Computed values

formula; symmetry; theory; magnetization M [μB per atom]
Ni2Fe2Ta3Mg2Sr2Sb3As2S2; I-4m2, no. 119; DFT-r2SCAN; 0.0
TiBeCs2O4; F-43m, no. 216; PBE0; 0.0